Q: What does HSE06 give for an O vacancy near the interface of SiO2 on Si3N4 (model 2) (2-coordinated site (all Si) in amorphous SiO<sub>2</sub>, 5.4 Å away from interface 1) (remark: one site in one model; one charge is only metastable; the carrier is trapped on other atoms nearby; its rebonding leaves an atom further out short of a bond; this method missed its lab check)?
A: The transition level above valence band of amorphous Si3N4 (+1/0) is -0.24 eV, the transition level below conduction band of amorphous Si3N4 (+1/0) is 4.69 eV, the transition level above valence band of amorphous SiO2 (+1/0) is 2.44 eV and the transition level below conduction band of amorphous SiO2 (+1/0) is 5.04 eV.